At the r2SCAN+rVV10 level, the (0001) facet of AlPbIO₆ in #149 shows a surface energy γ of 0.60 J m⁻².

At the r2SCAN meta-GGA level, the (203̄) facet of sodium magnesium oxide (Na₂Mg₂O₃) in #14 shows a surface energy γ of 1.04 J m⁻².

According to r2SCAN, from the Fermi surface, titanium copper phosphide (TiCu₂P) in #141 has a mean plasma energy ħω_p of 3.12 eV.

At the r2SCAN+rVV10 level, intermetallic ScTi₂Co₃ in #123 shows a bulk modulus B_0 of 145 GPa.

At the r2SCAN+rVV10 level, HfS₂O₈ in #62 shows a magnetic moment of 0.00 μB/atom.

According to G0W0@r2SCAN, ordered In₁.₅Ga₀.₅O₃ in #148 has a theoretical difference between the direct and fundamental G0W0 band gaps without excitonic effects of 0.11 eV.

According to DFT (PBEsol), the (11-22) surface of Ti10Sn3Sb3 in P-62m has a surface energy γ of 1.51 J m⁻².

At the a thermal average over PBEsol's bands (fitted to HSE06's, with spin-orbit coupling) level, BaHfN2 in P4/nmm shows a hole conductivity effective mass (HSE06 bands) of 0.663 m_0.

At the the bands' velocities (r2SCAN, with PBEsol's spin-orbit correction) level, Hf₃SiC in #63 shows a plasma energy ħω_p (r2SCAN) of 4.00 eV.

According to r2SCAN meta-GGA, Zn3Al2 in R-3m has a crystal density of 5.50 g/cm³, an energy above the convex hull of competing phases of 28 meV per atom, a cohesive energy of 2.29 eV/atom and an electronic DOS g(E_F) of 0.26 per eV per atom.

According to Boltzmann equation in r2SCAN+U, copper zinc vanadium oxide (Cu₃ZnV₄O₁₄) in #1 (remark: without scattering by spins) has a lattice thermal conductivity anisotropy κ_max/κ_min at 300 K (r2SCAN+U) of 1.9, a smallest eigenvalue of the κ_lat tensor (r2SCAN+U, T = 300 K) of 0.94 W/(m·K) and a directionally averaged κ_L at 300 K (BTE, r2SCAN+U) of 1.48 W/(m·K).

According to r2SCAN+rVV10, Nd3Bi2Se in P-3m1 has a shear modulus μ of 38 GPa and a Young's modulus of 94 GPa.

At the HSE06 hybrid DFT level, magnesium mercury telluride (Mg₂HgTe₃) in #9 shows a theoretical smallest valence-to-conduction band separation at the same k-point of 2.02 eV, a crystal density of 5.10 g/cm³ and an energy above the convex hull of competing phases of 9 meV per atom.

According to r2SCAN+U, manganese vanadium oxide (Mn₅VO₈) in #2 has a bulk modulus B_0 of 124 GPa.

At the r2SCAN+rVV10 level, potassium manganese bromide (K₆Mn₃Br₁₄) in #143 shows a crystal density of 3.33 g/cm³, an energy above the convex hull of competing phases of 32 meV per atom and a cohesive energy of 3.11 eV/atom.

According to Boltzmann equation in r2SCAN+U, Al₂Fe₂Sb₂O₉ in #55 has a r2SCAN+U coherence fraction κ_C/(κ_P + κ_C) at 300 K of 4.82 % and an average frequency-normalised phonon broadening at 300 K at the r2SCAN+U level of 1.4 %.